First-principles data

With DFT-r2SCAN, we obtain for orthorhombic Zr2(CN2)N2 (Immm) a density of 3.93 g/cm³ and a cohesive energy of 6.70 eV atom⁻¹.